Simulation summary

r²SCAN gives PuCo2Si2 (space group Fmmm) (+2.25% uniaxial strain along [100]) a density of states within about 0.4 eV of the Fermi level of 0.759 states/eV per atom, a spin polarisation near the Fermi level of -3.68 % and a largest spin moment on one atom of 4.971 μB.
PET-OMat-S+D3(BJ) (machine-learned potential) gives Ca3GeO (space group Imma) (+2% uniaxial strain along [100]) an energy relative to the unstrained cell of 3.013 meV/atom and a uniaxial stress, positive in tension of 2.327 GPa.
vdW-DF3-opt1 gives ordered PbSe0.75Te0.25 (space group Cmmm, no. 65) (remark: doubtful: it includes the strain energy of another functional's geometry) an energy relative to the Imm2 order of -8.624 meV/atom.
GGA-PBEsol gives VWFe2Co8 (space group P-4m2, no. 115) (remark: doubtful) a formation energy of 0.03 eV per atom.